Simulation summary

Crystal & System & Theory & Remark & Quadrupole coupling C_Q of ¹⁷O [MHz] \\
\hline
InGaZnO4 in the amorphous phase & O atom (bonded to 2 In, 1 Ga and 1 Zn at 1.87 to 2.24 Å), defect-free, quenched sample 2 & LAK on r2SCAN geometries & such values missed their lab check; a learned potential made the glass & 2.11 \\